Crystal  Space group  Case  Method  Remark  Result
RbPbSbCl6  #149  neutral Pb antisite on the Cl site (PbCl), 27-atom supercell  r²SCAN  -  average nearest-neighbor outward relaxation at the defect site 0.267 angstrom; largest host-atom relaxation distance 2.956 angstrom
TaCo  Cmcm  (010) surface, 12.4 Å film  HSE  -  N(E) within ~0.2 eV of EF 0.510 states/eV per atom
Pt2CuAl6  #71  neutral Al antisite on the Cu site (AlCu), 36-atom supercell  EV93  doubtful  N(E) within ~0.4 eV of EF 0.382 states/eV per atom
La2Pt3AgSn4  #115  neutral Pt-site vacancy (VPt) (5-fold site), 30-site supercell, all Δμ = 0 relative to the elemental phases  OFR2  doubtful: it includes the strain energy of another functional's geometry  formation enthalpy 2.0 eV
Zr4GaSnC2  P-6m2  (11-20) surface, 8.3 Å film  HSE12s  -  calculated energy gap 0.0 eV
ordered WSe1.5Te0.5  #187  neutral W antisite on the Te site (WTe), 48-atom supercell  HSE  -  calculated maximum bandgap in the neighbourhood of the Fermi energy 0.624 eV; calculated electronic gap between occupied and empty levels 0.000 eV
NaMg2AlSe4  I-42m  (100) surface, 12.6 Å film  SOGGA  -  ionisation energy 5.6 eV
Ba2ScTaO6  P4/mmm  neutral O interstitial, 40-atom cell, from the pure elements  GGA-PBEsol  -  formation enthalpy 0.7 eV